{"compound": "monoclinic ZrMoO4", "space_group": "No. 12", "method": "r²SCAN+U", "pressure derivative of the band gap [meV/GPa]": -5.1, "computed change in band gap per unit volumetric strain [eV]": 1.11, "computed slope of the minimum direct gap vs. ln(V/V0) [eV]": 1.04, "logarithmic derivative of the magnetic moment with respect to volume": 0.31, "bulk modulus of elasticity [GPa]": 217}